First-principles data

DD-r²SCAN gives the Ti(Hf)-C(O) complex in m-hafnium oxide (in its lowest form at each charge) (remark: its two charges lie on unlike sites or axes; not checked against measurements) a transition level above valence band (+2/-2) of 3.62 eV, a pressure coefficient of the transition level's height above the valence band (+2/-2) of 13 meV/GPa and a pressure coefficient of the transition level's depth below the conduction band (+2/-2) of -5 meV/GPa.